{"compound": "CsRbBeCl4", "space_group": "#11", "method": "HSE", "calculated energy band gap [eV]": 6.98}